Simulation summary

With r2SCAN, we obtain for Y(HSO4)3·H2O [P-1] an EFG Vzz (Y) of 4.31 ×10²¹ V/m² and an asymmetry parameter of the electric field gradient at Y of 0.63.

Calculations on RbBaPuBr6 [P-31c] with r2SCAN+U yield a mean Rb Bader volume of 30.7 Å³, a mean Ba Bader volume of 29.2 Å³, a mean Pu Bader volume of 21.6 Å³ and a mean Br Bader volume of 46.0 Å³.

With r2SCAN, we obtain for FeY2C4 [No. 72] a PDOS(EF) of yttrium 4d orbitals per eV per atom of Y of 0.023, a PDOS(EF) of iron 3d orbitals per eV per atom of Fe of 0.065 and a PDOS(EF) of carbon 2p orbitals per eV per atom of C of 0.015.

Calculations on InY2K3S6 [No. 12] with r2SCAN+rVV10 yield a calculated band gap of 2.4 eV.

With r2SCAN+rVV10 shifted to the HSE06 gap, we obtain for C26H24N2O4 [P-1] a direct absorption edge (α = 1 μm⁻¹) of 4.75 eV, a calculated optical absorption onset relative to Eg of 0.12 eV, a direct absorption edge (α = 10 μm⁻¹) of 4.92 eV, an absorption coefficient at 589 nm from direct transitions of 0.00 per μm and a theoretical maximum power conversion efficiency of a 0.5 μm thick solar cell from direct absorption of 0.0 %.

Calculations on ordered Sr0.5Ca0.5F2 [No. 166] with r2SCAN yield a mean Sr Bader volume of 15.9 Å³, a mean Ca Bader volume of 11.7 Å³ and a mean F Bader volume of 15.2 Å³.

Calculations on Na2Nb3F9 [C2/m] with r2SCAN yield an electron occupation of the 4d subshell per niobium atom of 3.2, a band center ε_4d − E_VBM of occupied Nb states of -3.28 eV, an electron occupation of the 2p subshell per fluorine atom of 5.6 and a band center ε_2p − E_VBM of occupied F states of -6.47 eV.

With r2SCAN, we obtain for Pt2PdNi2Fe2 [No. 12] a net magnetization of 1.3 μ_B/atom.